Simulation summary

Calculations on HfAuCu4 [F-43m, No. 216] (biaxially strained by +1% in the (001) plane) with optB88-vdW yield a DOS within ~0.2 eV of E_F of 0.506 states/eV per atom. With DFT (PBEsol), we obtain for MgAgZn [I4mm, No. 107] a bulk elastic modulus of 76 GPa. Calculations on TiSi2C3 [P3m1, No. 156] with r2SCAN meta-GGA yield a calculated lowest direct bandgap of 1.503 eV. Calculations on Ga3N2As [P6_3mc, No. 186] with DFT (PBEsol) yield an atomic volume of 14.6 A^3/atom.